1. the C11b WSi2(110) / 2.8 O atoms per nm² / C11b WSi2(110) junction, listed from the bottom up, close-packed rows parallel: DFT-PBEsol (remark: the same calculation in r2SCAN missed its lab check; an idealized interface; a lower structure may exist) work of separation along the weakest cleavage plane 3.68 J/m^2
2. free-standing (01-11) film of 6 cation layers cut from hexagonal (P-3m1) La2O3, hkl for a 3.9 × 3.9 × 6.1 Å cell, 2×1 in-plane cell, +1 NH3 per face per 55 Å²: r2SCAN+rVV10 (remark: not checked against measurements; sensitive to the arrangement of H; the k-mesh can miss a band edge) Eea relative to the bulk conduction-band edge (mean of both sides) 0.92 eV
3. MeSH adsorbed on amorphous HfO2 with 6.7 OH per nm², associative (non-dissociative) adsorption at 0.84 nm⁻²: r2SCAN+rVV10 (remark: one small patch, and a learned potential made the glass) shortest interfacial S-Hf bond, adsorbate S to substrate Hf 2.96 angstrom, maximum adsorption-induced S–H bond length change 0.008 angstrom, maximum adsorption-induced C–H bond length change 0.002 angstrom, maximum adsorption-induced S–C bond length change 0.001 angstrom
4. Zn/W co-substituted wurtzite GaN with cation-site fractions of 25% Zn and 8.33% W, fully relaxed, single Ga32Zn12W4N48 SQS, single domain: DFT (r2SCAN) (remark: not checked against measurements; the gap is narrow, which makes responses unsure) elastic tensor component C11 285 GPa, elastic tensor component C12 116 GPa, elastic tensor component C13 92 GPa, elastic tensor component C33 314 GPa, elastic tensor component C44 75 GPa
5. low-density a-InGaZnO4 (ρ = 5.24 g/cm³), Ga atom (bonded to 4 O; 3.96 Å from the defect) at interstitial H (charge -1; as H on metal; nearest metals In at 1.7 Å, Ga at 3.1 Å, Ga at 3.5 Å, Zn at 3.7 Å and Ga at 3.7 Å): DFT (r2SCAN) (remark: not checked against measurements; a learned potential made the glass; usually not the lowest form at this charge; without the cell's charged background, about 0.2 eV higher per unit of positive charge; with the core hole its sign may differ) initial-state gallium 1s core-electron binding energy minus its mean value in the film without defects -0.39 eV, Ga 1s binding energy shift without final-state effects, relative to the same atom in the absence of the defect -0.05 eV
6. gas-phase reaction Pd(OAc)2 → Pd(OAc) + OAc: PBE0-D3(BJ) (remark: not checked against measurements) bond dissociation energy at 298 K (as an enthalpy) 326.4 kJ mol⁻¹, entropy of reaction, ΔS_rxn (T = 298 K, P = 1 bar) 215 J/(mol K)
7. intermediate in the aqueous cleavage of the In-P bond of InCl2(H2O)-PH2 (a cluster model of InP) by acid hydrolysis with H3O⁺, 3 further explicit waters, etchant at 1 mol/L, hydrolysis; at this point: with the bond whole and no new group other than water on the metal: ωB97M-V/SMD//B3LYP-D4 In-P Wiberg bond order (bond to the leaving group) 0.52, central In atomic charge (IAO) 1.23 e, intrinsic atomic orbital (IAO) charge of the departing phosphorus 0.23 e
8. gas-phase reaction HCl + cyclo[CH2SiH2CH2SiH2] → CH3SiH2CH2SiH2Cl, second reactant: a molecular model of a carbosilane ring of two Si; surface modeled: a low-k organosilicate: ωB97M-V//ωB97X-D3(BJ) (remark: not checked against measurements) 298 K activation enthalpy for the singlet channel measured from the separated-reactant asymptote 109.7 kJ mol⁻¹
9. bare Ru(0001) slab, reaction HfCl4 → HfCl3* + Cl* at a full inhibitor layer of aniline (bound by aniline → C6H6N* + ½ H2; 1.9 per nm²), less one molecule per cell,, cell footprint 1.57 nm², gas pressure set to 10 Pa: transition-state theory on r2SCAN+rVV10 (remark: not checked against measurements; with estimated vibrations) Ea(from adsorbed state, 250 °C) in the Arrhenius rate law 0.65 eV, log10 A (s⁻¹), reaction from the adsorbed state, 250 °C 13.1, common logarithm of the forward reaction rate coefficient (per second, from the adsorbed state) at 250 °C 6.9, decadic logarithm of the reverse reaction rate constant, k in s⁻¹, at 250 °C 11.0, log10 of the site-normalized forward reaction rate in s⁻¹ at 250 °C, treating the reaction as irreversible 4.1
10. NH2⁺ + Ti + 2e⁻ fragmentation channel of gas-phase Ti(NH2) under electron ionization: B2GP-PLYP-D3(BJ)//ωB97X-D3(BJ) (remark: not checked against measurements; a ground state's spin is unsure) thermochemical threshold at 0 K 14.31 eV
11. amorphous Si3N4 bearing 4.3 NH2 groups and 4.3 NH groups per square nanometer, C atom (bonded to 3 H and N; C-N 1.46 Å) of intact adsorbed Zr(NMe2)4, θ = 0.86 nm⁻²: HSE06 ΔSCF on r2SCAN+rVV10 geometries (remark: not checked against measurements; one small patch, and a learned potential made the glass; the surface is metastable, as it has a lower form; partly dissociated, with a bond stretched by over 18%; a bond of the surface opens) C 1s binding energy shift with respect to C bound to 3 H and one N in gas-phase TDMAZr -1.86 eV
12. amorphous GaF3, reaction Ga(acac)* + 2 F* → Ga vacancy + GaF2(acac)(g) at a top Ga atom (originally bonded to 5 F), 1.39 nm² cell: ωB97M-V//r2SCAN+rVV10 (remark: not checked against measurements; one site of one small amorphous model) etch product desorption energy 2.91 eV
13. organosilicate glass (SiCOH) with CH3/Si = 1 (Si22C22O33H66 model), one H2O molecule, at rest in the deepest energy well of a single cell, centered 1.33 Å from the closest atom of the undisturbed matrix, with a closest contact of 1.87 Å between H and O: r2SCAN+rVV10 (remark: the glass is a bond-switching model) net Bader charge on the molecule -0.02 e, maximum intramolecular bond length d_max 0.974 angstrom, greatest distance moved by any atom of the glass 3.13 angstrom, glass strain energy 0.04 eV
14. α-cristobalite SiO2(101) surface with 4.9 single silanol groups per nm², O atom (in C4H10AlO; bonded to C and Al; accepting an H bond from O) of the adsorbed product of the step O-H* + AlMe2(OiPr) → O-AlMe(OiPr)* + CH4, θ = 0.61 nm⁻²: PBEsol ΔSCF on r2SCAN+rVV10 geometries (remark: its lab check passed, but had no case like this; the product may have lower forms) EB(O 1s) (adsorbate-free surface E_vac = 0, calibrated to one experimental line) 536.85 eV, binding energy offset of the oxygen 1s photoemission peak from the substrate's own peak -1.09 eV
15. vacancy-compensated Sr-doped Pca2₁ Hf0.5Zr0.5O2, Sr on 6.25% of cation sites and vacancies on 3.12% of O sites, fully relaxed, single Hf15Zr15Sr2O62 SQS: hybrid DFT (HSE06) mean strain-clamped static permittivity, electronic plus ionic 23.4, static dielectric constant along the long a axis at fixed strain 21.3, ε22^S (static) 23.4, static dielectric constant along the polar c axis at fixed strain 25.5
16. fragmentation of Si(CH3)3(OC(CH3)(CHC(CH3)(O))) adsorbed on Mo(110) into the surface species Si(CH3)3 and 2,4-pentanedionate, acac: acetylacetonate: RPBE//rev-vdW-DF2 (remark: not checked against measurements) energy change of the surface reaction, each species adsorbed on its own -0.65 eV
17. α-Al2O3 (R-3c), Pt on Al's site: DD-RSH-CAM (remark: a further charge may be stable) lowest value of q among the stable charge states -3 e
18. H/Si(100)-(2×1) (1 ML, one H per dimer atom), Mo atom (in Cl2HMoO; bonded to O, H and 2 Cl, and to Si of the surface) of reacted MoO2Cl2 (split into Cl2HMoO (with H from the slab, on Si) and O (on Si)), θ = 0.85 nm⁻²: PBEsol ΔSCF on r2SCAN+rVV10 geometries (remark: its lab check passed, but had no case like this; its calibration, in a metal, may not carry over; other products may be lower; less sure, as electrons probably drifted into a level that the hole pulls down; functionals disagree widely; less sure for a transition metal in a compound) EB(Mo 3d5/2) (adsorbate-free surface E_vac = 0, calibrated to one experimental line) 234.44 eV
19. non-crystalline In–Ga–Zn oxide with [In]:[Ga]:[Zn] = 1:4:1, In atom (bonded to 5 O; 3.28 Å from the defect) at interstitial H (charge -1; as H on metal; nearest metals Ga at 1.6 Å, Ga at 1.7 Å, Ga at 2.9 Å, Ga at 3.1 Å and Ga at 3.2 Å): DFT (r2SCAN) (remark: such values missed their lab check, which had only other elements; a learned potential made the glass; usually not the lowest form at this charge) ¹¹⁵In quadrupolar coupling constant C_Q -223 MHz, ηQ 0.34
20. non-crystalline In–Ga–Zn oxide with [In]:[Ga]:[Zn] = 2:1:1, nearest metal to an H on metal at an O vacancy holding one H (charge -1; with two electrons trapped on metals): HSE06 ΔSCF on r2SCAN geometries (remark: not checked against measurements; a learned potential made the glass; without the cell's charged background, about 0.2 eV higher per unit of positive charge; most sites may ionize in a larger cell; some sites aren't minima in HSE06; some sites include a lasting rearrangement of the glass; most sites are probably less stable than at charge +1) average Ga 2p binding energy shift for 6 sites occupied by Ga, with respect to the Ga average in the defect-free film 0.03 eV, minimum Ga 2p core-level shift (CLS) across 6 Ga sites, referenced to the mean Ga binding energy in the defect-free film -0.51 eV, Ga 2p chemical shift with respect to the average Ga 2p binding energy in the defect-free film, highest of 6 sites where that atom is gallium 0.31 eV
21. wurtzite GaN, N on the Ga site, charge +1, spin 1/2, about C3v symmetry, nucleus: Ga with 4 N at 1.95 to 1.97 Å, 5.57 Å from the atom with the most spin: r2SCAN on HSE06 geometries ⁶⁹Ga quadrupolar coupling constant CQ 6.12 MHz, Voronoi atomic spin population ρ 0.000 electrons
22. cubic Al2Au (Fm-3m), interstitial O, at 1 bar O2, assuming no compound formation: DFT (r2SCAN) (remark: not checked against measurements; beyond the dilute limit, so only a formal value) log10 of the oxygen solubility (atoms per host atom) at 100 °C 21.2, log10 of the oxygen solubility (atoms per host atom) at 400 °C 10.2, log10 of the oxygen solubility (atoms per host atom) at 800 °C 5.1
23. the aqueous oxidation of the Si-Si bond of Si(OH)3-SiH3 (a cluster model of silicon) by HO2⁻, 2 further explicit waters, etchant at 1 mol/L, multistep oxidation: ωB97M-V/SMD//B3LYP-D4 (remark: this method missed its lab check) Gibbs free energy of the reactant complex relative to the separated reactants at 25 °C -7.5 kJ mol⁻¹, ΔG of TS1 for Si-O bond formation at 25 °C with respect to the separate reactants 13.0 kJ mol⁻¹, ΔGIM relative to the sum of the isolated reactants (adduct intermediate, T = 25 °C) 1.1 kJ mol⁻¹, relative Gibbs energy of TS2 at 25 °C (forming Si-O, breaking Si-Si and O-O, transferring H, separated reactants = 0) 22.4 kJ mol⁻¹, relative Gibbs energy of the post-reaction complex (25 °C, separated reactants as zero) -554.3 kJ mol⁻¹
24. lone N ad-atom on Ta(110): r2SCAN+rVV10 (remark: this method missed its lab check on barriers) Ed (hopping, easiest direction) 1.552 eV
25. wurtzite AlN doped with 16.7% Sc on the cation sites, (0001) film, 0% biaxial strain, one Al40Sc8N48 SQS: r2SCAN+rVV10 average AIM (Bader) charge of Al 2.50 e, average AIM (Bader) charge of Sc 1.89 e, average AIM (Bader) charge of N -2.40 e
26. Ir(111) (clean surface), surface Ir atom (bonded to 9 Ir, and to Hf of the adsorbate; level with the adsorbate-free surface's top heavy atom) beside intact adsorbed HfI4, θ = 0.98 nm⁻²: r2SCAN ΔSCF on r2SCAN+rVV10 geometries (remark: its lab check passed, but had no case like this; partly dissociated, with a bond stretched by over 18%; at best metastable, as a reacted form is lower) Ir 4f7/2 XPS peak position on a Fermi-referenced binding-energy scale calibrated with one measured line 60.51 eV, binding energy offset of the iridium 4f7/2 photoemission peak from the substrate's own peak -0.29 eV, initial-state contribution to the substrate-referenced iridium 4f7/2 binding-energy shift -0.50 eV, final-state component of the Ir 4f7/2 CLS (referenced to the substrate line) 0.21 eV
27. gaseous SnClBr3⁻, doublet, anion of: tribromochlorotin: ωB97X-D3(BJ) lowest Hirshfeld atomic spin density among the Br atoms 0.11, highest Hirshfeld spin population among the bromine atoms 0.25
28. hydroxylated w-ZnO(0001) with a bridging OH coverage of 5.6 nm⁻², C atom (in C2H3O2; bonded to 2 O and C) of reacted acetic acid (split into C2H3O2 (on Zn) and H (on O)), θ = 0.92 nm⁻²: r2SCAN ΔSCF on r2SCAN+rVV10 geometries (remark: not checked against measurements; the slab has an unscreened polarization field; other products may be lower) initial-state C 1s binding energy shift with respect to C bound to 2 O and another C in gaseous AcOH -1.30 eV
29. gaseous dicobalt octacarbonyl (Co2(CO)8), C atom (bonded to O and 2 Co; one of 8 alike), isolated molecular species: r2SCAN+rVV10 internuclear distance of the carbon-oxygen bond 1.16 angstrom, min. C-Co bond distance 1.93 angstrom, longest C-Co bond distance 1.94 angstrom
30. the aqueous reaction H2O + Ga(OH)2(AsH2)(H2O) → AsH3 + Ga(OH)3(H2O), undissociated molecules at 1 mol/L in pure water, no explicit solvent: r2SCAN-D4/SMD//B3LYP-D4 (remark: checked against only a few measurements) ΔG_rxn at 25 °C -3.4 kJ mol⁻¹
31. heavily antimony-doped 3C-SiC (F-43m) with 0.926% carbon-site substitution (4.5×10²⁰ cm⁻³), neutral dopants in a periodic supercell, undoped r2SCAN lattice parameters, without SOC: TASK on r2SCAN geometries (remark: not checked against measurements) EF − EC (rigid-band approximation, undoped host at the same electron concentration) 0.324 eV, N(EF) of the undoped host with rigid bands filled to the same electron concentration 2.2e+21 per eV per cm³
32. gas-phase dissociative attachment (e + TiF2(NH2) → NH2 + TiF2⁻): B2GP-PLYP-D3(BJ)//ωB97X-D3(BJ) (remark: not checked against measurements) thermochemical threshold at 0 K 3.09 eV